DFT results

At the PBE level, CuRh2O4 (space group Fd-3m) (remark: doubtful) shows a D(E) averaged from about 0.4 eV below to about 0.4 eV above E_F of 0.643 states/eV per atom and a spin polarisation of the electronic states near the Fermi level of -29.09 %. According to PBEsol, hexagonal CoFeSn2 (space group P6/mmm) has a D(E) averaged from about 0.4 eV below to about 0.4 eV above E_F of 0.887 states/eV per atom, a spin polarisation of the electronic states near the Fermi level of -12.27 % and a largest local spin magnetic moment μ_spin of 1.976 μ_B. At the r2SCAN level, cubic NiPdRh4S8 (space group F-43m) shows a D(E) averaged from about 0.4 eV below to about 0.4 eV above E_F of 0.608 states/eV per atom. At the PBEsol level, trigonal C6NbTa4Ti (space group P3m1) shows a D(E) averaged from about 0.4 eV below to about 0.4 eV above E_F of 0.315 states/eV per atom. At the LDA level, orthorhombic GePt2Si (space group Pmc2_1) (-0.75% [010] uniaxial strain) shows a D(E) averaged from about 0.4 eV below to about 0.4 eV above E_F of 0.249 states/eV per atom, an E_strain of 0.603 meV per atom and an applied uniaxial stress (σ > 0 for tension) of -1.364 GPa. According to PBEsol, cubic FeNi2O4 (space group Fd-3m) ((001) in-plane biaxial strain of +0.8%) (remark: doubtful) has a D(E) averaged from about 0.4 eV below to about 0.4 eV above E_F of 0.818 states/eV per atom. At the PBE+D3(BJ) level, monoclinic Nb2S5Se2TeW2 (space group Pm) (under +3.38% shear between [010] and [100]) shows a D(E) averaged from about 0.4 eV below to about 0.4 eV above E_F of 0.340 states/eV per atom, an E_strain of 4.621 meV per atom and a shear stress τ of 2.183 GPa. According to LAK, tetragonal HfO8Ru2V (space group P-4m2) has a D(E) averaged from about 0.4 eV below to about 0.4 eV above E_F of 0.619 states/eV per atom. At the PBEsol level, rhombohedral Al8C5 (space group R-3m) shows a D(E) averaged from about 0.4 eV below to about 0.4 eV above E_F of 0.247 states/eV per atom. At the LDA level, orthorhombic AlB7P8 (space group Imm2) shows a D(E) averaged from about 0.4 eV below to about 0.4 eV above E_F of 0.054 states/eV per atom. According to LDA, orthorhombic CN3Ti8 (space group C222) (+3.6% biaxial strain parallel to (001), zero out-of-plane strain) has a D(E) averaged from about 0.4 eV below to about 0.4 eV above E_F of 0.533 states/eV per atom, an E_strain of 39.60 meV per atom and a half-trace of the in-plane stress tensor (compression negative) of 13.32 GPa. At the SCAN level, HfRu2IrO8 (space group C2/m) (+2.4% uniaxial strain along [100]) shows a D(E) averaged from about 0.4 eV below to about 0.4 eV above E_F of 0.590 states/eV per atom.